When a two-dimensional structure of SSe<sub>5</sub>Sn<sub>2</sub>V is calculated with PBE (remark: doubtful), the workfunction is 5.7 eV.
We ran LDA on the (11-20) surface of Ga3AlP2As2 [R3m] (7.9 Å film) and found that its conduction band minimum below the vacuum level is 4.3 eV.
When a (3 1 1)-oriented bcc V surface (film thickness 5.0 Å) is calculated with PBE, the calculated energy gap is 0.0 eV. In the lab, bulk V (Im-3m) shows a band gap of 0 eV (a metal, no gap).
When trigonal Cd<sub>2</sub>SSe<sub>2</sub>TeZn<sub>2</sub> [P3m1, no. 156] is calculated with PBEsol, the unit-cell parameter a is 4.165 angstrom and the unit cell dimension c is 13.74 angstrom.
We ran PET-OMAD-S (machine-learned potential) on the (110) surface of NaBi [P4/mmm] (4.9 Å film) and found that its surface energy per unit area is 0.3 J m⁻².
When tetragonal yttrium manganese silicide YMnSi [P4/nmm, no. 129] is calculated with r2SCAN, the calculated energy gap is 0.0 eV.
We ran PBE on a tin-on-indium substitution (site 4 of 4) in trigonal indium gallium nitride In<sub>2</sub>GaN<sub>3</sub> [P3m1, no. 156] (1 in every 12 substituted) and found that its calculated E<sub>LUMO</sub> − E<sub>HOMO</sub> is 0.000 eV.
We ran PBE on cubic HfO<sub>4</sub>Si [F-43m, no. 216] and found that its unit-cell parameter a is 8.293 angstrom.
We ran LDA on orthorhombic intermetallic AgAl<sub>3</sub> [Cmmm, no. 65] and found that its density of electronic states g(E) within roughly 0.4 eV on either side of the Fermi level is 0.357 states/eV per atom.
When orthorhombic silver cobalt gallium oxide AgCoGaO<sub>3</sub> [Pmn2<sub>1</sub>, no. 31] is calculated with PBE, the heat of formation is -0.8 eV/atom.
When an antimony-on-sulfur substitution (site 3 of 4) in hexagonal niobium tungsten sulfide NbW<sub>3</sub>S<sub>8</sub> [P-6m2, no. 187] (1 in every 24 substituted) is calculated with r2SCAN (remark: doubtful), the density of electronic states g(E) within roughly 0.4 eV on either side of the Fermi level is 0.298 states/eV per atom.
When monoclinic lithium aluminum gallium oxide Li<sub>3</sub>Al<sub>2</sub>GaO<sub>6</sub> [C2/m, no. 12] is calculated with PBEsol, the mean electronic dielectric constant ε<sub>∞</sub> is 3.778.
When an aluminum-on-titanium substitution in tetragonal barium titanium lead oxide Ba<sub>2</sub>TiPbO<sub>6</sub> [P4mm, no. 99] (1 in every 4 substituted) is calculated with PBE (remark: doubtful), the total magnetic moment per cell is 0.000 μ_B and the maximum local spin moment is 0.000 μ_B.
When a neutral lead vacancy in tetragonal lead palladium arsenide PbPd<sub>2</sub>As<sub>2</sub> [P4/nmm, no. 129] (calculated in a cell of 30 atoms) is calculated with SCAN, the density of electronic states g(E) within roughly 0.4 eV on either side of the Fermi level is 0.462 states/eV per atom.
We ran PBEsol on orthorhombic indium gallium aluminum arsenide In<sub>2</sub>Ga<sub>2</sub>AlAs<sub>5</sub> [Imm2, no. 44] and found that its K<sub>0</sub> is 64 GPa.
When a (1 1 0)-oriented zinc-blende InN surface (film thickness 8.9 Å) is calculated with AM05, the calculated energy gap is 0.6 eV. Experimentally, bulk InN (zincblende, F-43m) has a band gap of 0.61 eV (direct).
When Cu3Au-type Pt<sub>3</sub>V is calculated with LDA, the density of electronic states g(E) within roughly 0.4 eV on either side of the Fermi level is 1.068 states/eV per atom, the spin polarisation in the vicinity of the Fermi level is 59.15 % and the maximum local spin moment is 1.268 μ_B. When Pt3V (phase not stated) is measured, the ordered moment is 1 μB (for V, 1.7 K, atomically ordered).
We ran PBE on a neutral arsenic vacancy in cubic ordered GaAs<sub>0.25</sub>P<sub>0.75</sub> [P-43m, no. 215] (pure-element reservoirs, 32-atom supercell) and found that its E<sub>f</sub> is 3.3 eV.
When rhombohedral BiSbSeTe<sub>2</sub> [R3m, no. 160] is calculated with PET-OMat-S+D3(BJ) (machine-learned potential), the heat of formation is -0.2 eV/atom.
When MoGeSi [I4mm] is calculated with PBEsol, the density of electronic states g(E) within roughly 0.2 eV on either side of the Fermi level is 0.126 states/eV per atom, the arithmetic mean of the Voigt and Reuss shear moduli is 161.3 GPa, the isotropic Young's modulus in the Voigt–Reuss–Hill (VRH) scheme is 380.8 GPa, the elastic modulus C<sub>11</sub> is 364.1 GPa, the elastic modulus C<sub>12</sub> is 125.3 GPa and the elastic modulus C<sub>13</sub> is 95.55 GPa.
When a substitutional tantalum impurity in body-centered cubic Au (1 in every 32 substituted) is calculated with PBEsol, the unit-cell parameter a is 3.260 angstrom, the average distance from the dopant site to its 8 nearest neighbors is 2.804 angstrom and the volumetric strain based on volume per atom is -0.155 %.
When a neutral selenium-on-tungsten antisite defect in trigonal S<sub>2</sub>Se<sub>2</sub>VW [P3m1, no. 156] (pure-element reservoirs, 24-atom supercell) is calculated with r²SCAN+rVV10 (remark: doubtful: it includes the strain energy of another functional's geometry), the E<sub>f</sub> is 6.0 eV.
We ran r2SCAN on a chlorine-on-selenium substitution (6-fold site) in monoclinic Gd<sub>4</sub>O<sub>4</sub>Se<sub>4</sub>Ti [C2/m, no. 12] (doped with 25% chlorine) (remark: doubtful) and found that its total magnetic moment per cell is 29 μ_B.
We ran PBE on tetragonal intermetallic LiCu<sub>3</sub> [I4/mmm, no. 139] and found that its unit-cell parameter a is 3.638 angstrom, its unit cell dimension c is 7.323 angstrom, its ρ<sub>calc</sub> is 6.771 g/cm^3, its avg. NN distance r<sub>NN</sub> is 2.572 angstrom and its minimum nearest-neighbour distance is 2.572 angstrom.